DFT results

* beta-silicon nitride, Ti-Mg pair (Ti_Si–Mg_Si), C1 geometry, q = -1: DFT-r2SCAN mean distance from Mg to 3 N neighbours (for the defect's Mg) 1.930 Å, net spin moment 1 μB
* Ga dangling bond back-bonded to three N atoms near the interface of SiO2 on the polar faces of Al0.25Ga0.75N, 0.6 Å into the Al0.25Ga0.75N from interface 1, the metal face, (0001), of Al0.25Ga0.75N against SiO2, total charge 0, reaction: Ga• + H2O → Ga-OH + H: LC-ωPBE (remark: one path at one site in one model; the released atom ends up bonded, not free; not checked against measurements) forward barrier 1.91 eV